DFT results

bare GaAs(110), Ru atom (bonded to 4 O, and to As of the surface) of intact adsorbed RuO4, coverage 0.74 per nm² | PBEsol ΔSCF on r2SCAN+rVV10 geometries (remark: not checked against measurements; partly dissociated, with a bond stretched by over 18%; a bond of the surface opens; less sure, as electrons probably drifted into a level that the hole pulls down; less sure for a transition metal in a compound) | Ru 3d5/2 binding energy shift relative to Ru bonded to 4 O in gas-phase RuO4 -7.04 eV